First-principles data

According to r²SCAN, the 11 O atoms (those within 4 Å of the defect) at an O vacancy (charge 0; the missing O was bonded to 3 Ga; nearest metals Ga at 1.4 Å, Ga at 1.6 Å, Ga at 2.3 Å, Ga at 3.1 Å and Ga at 3.6 Å) in Ga<sub>2</sub>O<sub>3</sub> in the amorphous phase (remark: not checked against measurements; a learned potential made the glass) has an initial-state ⟨E<sub>B</sub>(defect) − E<sub>B</sub>(no defect)⟩ for the O 1s level of the same atoms of 0.14 eV. According to r2SCAN+rVV10, the reaction Ge-O + HBr → Ge-Br + H-O of one molecule with one Ge-O bond in amorphous GeO2 (at one 1.74 Å bond picked for a low product, with the attacked Ge bonded to 4 O, and the leaving O to 2 Ge at an angle of 136° to the bond) (remark: barely checked against measurements; a learned potential made the glass; probably about 0.2 eV too low, to judge by coupled cluster on molecules; the attacked bond doesn't fully break) has an energy of the transition state with respect to the separated reactants (free molecule and glass) of 0.11 eV and an energy barrier relative to the most stable pre-reaction complex at the bond of 0.55 eV. At the r2SCAN ΔSCF on r2SCAN+rVV10 geometries level, a surface Ti atom (bonded to 5 N, and to Si of the adsorbate; 0.1 Å below the adsorbate-free surface's top heavy atom) beside intact adsorbed SiCl2 on clean TiN(100) (θ = 0.86 nm⁻²) (remark: its lab check passed, but had no case like this; its calibration, in a metal, may not carry over) shows a Ti 2p3/2 BE (vs. E<sub>F</sub>, one-point calibration to experiment) of 454.61 eV. At the HSE level, the Ca<sub>Al</sub>–Hf<sub>Al</sub> center in wurtzite AlN in No. 186 (charge -1, spin 1/2, about C1 symmetry, nucleus: Hf with 5 N at 2.01 to 2.89 Å, part of the defect and with the most spin) shows a spin density integrated over the atom's Voronoi cell of 0.311 electrons, a N<sub>s</sub>↑ − N<sub>s</sub>↓ in the atom's PAW sphere of 0.004 electrons, a p-orbital spin population in the atom's PAW sphere of 0.012 electrons and a N<sub>d</sub>↑ − N<sub>d</sub>↓ in the atom's PAW sphere of 0.174 electrons.